titanium(III) nitride, [110], [001] shear strain component = +5.4% by GFN1-xTB (tight binding) => lowest zone-centre optic mode frequency (negative when imaginary) 285.5 cm⁻¹
Ga2TeSe, sheet by SevenNet-l3i5+D3(BJ) (machine-learned potential) => lowest zone-centre optic mode frequency (negative when imaginary) 35.55 cm⁻¹
hexagonal lanthanum oxysulphide, (0001)-plane biaxial strain: +1.5% by RPBE => lowest zone-centre optic mode frequency (negative when imaginary) 96.43 cm⁻¹
Ge5Si (Imm2, #44) by SevenNet-0 (machine-learned potential) => lowest zone-centre optic mode frequency (negative when imaginary) 70.16 cm⁻¹